Calculated properties

According to HSE12, the (100) surface of Rh3In (Pmmn) (6.8 Å film) has a work function of 4.43 eV. At the rMS-RPBEl level, the (001) surface of ScHfAg (Pnma) (12.0 Å film) shows a density of states within about 0.2 eV of the Fermi level of 1.581 states/eV per atom. According to HISS, the (11-20) surface of In2Ga2P3As (P3m1) (4.0 Å film) has an ionization energy of 6.32 eV. According to mBEEF, the Sn_{Sb} defect (site 4 of 7) in In5Al3PSb7 (Pm) (site fraction 1/14) (remark: doubtful: it includes the strain energy of another functional's geometry) has a substitution energy of 1.00 eV. At the hybrid DFT (HSE06) level, a (11-20)-oriented surface of Hf10Ga6C (hafnium gallium carbide) (P-31m) (7.9 Å slab) (remark: doubtful: it includes the strain energy of another functional's geometry) shows a surface energy of 2.13 J/m2. At the r2SCAN+rVV10 level, the V_{Br}^× defect in a sheet of PtSe2Br2 (simulation box of 20 atoms) shows a net spin moment of the cell of 1 μB and a largest spin moment on one atom of 0.367 μB. According to DFT (r2SCAN), half-Heusler ZrNiGe (F-43m) has a longitudinal speed of sound in a polycrystal of 6.023 km/s, a transverse speed of sound in a polycrystal of 3.461 km/s and an elastic Debye temperature of 447.4 K. According to DFT (r2SCAN), Sc3PTe (P21/m) has a density of states within about 0.2 eV of the Fermi level of 0.782 states/eV per atom. At the HSEsol+SOC level, Ni2AlGe3 (nickel aluminum germanide) (C2221) shows a theoretical band gap of 0.00 eV. According to HSEsol, Si2Sb2TeS5 (P1) (remark: doubtful: it includes the strain energy of another functional's geometry) has an energy of mixing from SiSbTe3 and SiSbS3 in the R-3 structure of 3.956 meV/atom. According to SCAN+rVV10, SrAg2Al2 (I4/mmm) has a theoretical band gap of 0.00 eV. At the r2SCAN+SOC level, a neutral Sn-on-Ti antisite in TiRh2Sn (I4/mmm) (32-atom cell) (remark: doubtful: the average over energy may be far from the value at the Fermi level itself, and can even change the other way) shows a density of states within about 0.4 eV of the Fermi level of 0.534 states/eV per atom. According to vdW-DF-C09, IrRhPt4Al8 (P2/m) (remark: doubtful: it includes the strain energy of another functional's geometry) has an energy of formation of -0.94 eV/atom. At the DFT (r2SCAN) level, the Ba_{La} defect (8-fold site) in La4IrO7 (lanthanum iridium oxide) (C2/m) (site fraction 1/12) (remark: doubtful: the k-points may have missed a band edge, or a crossing of bands) shows a density of states within about 0.4 eV of the Fermi level of 0.304 states/eV per atom. According to DD-RSH-CAM, the Pb_{Bi} defect in SrBi2Al2O7 (strontium bismuth aluminum oxide) (R32) (site fraction 1/8) (remark: doubtful) has a theoretical widest gap near the Fermi level of 3.283 eV. At the DFT (r2SCAN) level, the Mo-Ru compound MoRu (C2) shows a density of states within about 0.2 eV of the Fermi level of 0.919 states/eV per atom. At the hybrid DFT (HSE06) level, Ru substituting for Re in ReSTe (I-4m2) (1 in 8) (remark: doubtful: it includes the strain energy of another functional's geometry) shows a substitution energy of 0.58 eV. At the N12 level, NiFe2Se4 (C2/m) shows a density of states within about 0.2 eV of the Fermi level of 0.709 states/eV per atom, a spin polarisation near the Fermi level of 13.44 % and a largest spin moment on one atom of 0.607 μB. According to DFT (PBEsol), the Zn-Ga-Bi compound ZnGaBi (F-43m) has a lattice constant a of 6.560 Å, a density of 8.097 g/cm³, a mean distance to the nearest neighbour of 2.840 Å and a shortest distance between two atoms of 2.840 Å. According to DFT (PBEsol), the Mg-Ga compound Mg2Ga (P-62m) has a density of states within about 0.2 eV of the Fermi level of 0.378 states/eV per atom. According to hybrid DFT (HSE06), the V_{Mg}^× defect in Mg-Pt-Al compound MgPtAl (Pnma) (vs. pure elements, 24 atoms/cell) (remark: doubtful: it includes the strain energy of another functional's geometry) has a defect formation energy of 2.34 eV. According to TM, the Sc_{Y}^× defect in Y2Sc2O (yttrium scandium oxide) (P4/mmm) (vs. pure elements, 30 atoms/cell) (remark: doubtful: it includes the strain energy of another functional's geometry) has a defect formation energy of 0.32 eV. According to DFT (LDA), the Y_{Pd} defect in Pd-In compound Pd2In3 (P-3m1) (doped with 16.7% yttrium) has a density of states within about 0.4 eV of the Fermi level of 0.401 states/eV per atom. According to DFT (PBEsol), the (10-10) surface of LaScNiP2 (P63mc) (13.8 Å film) has a density of states within about 0.2 eV of the Fermi level of 0.477 states/eV per atom.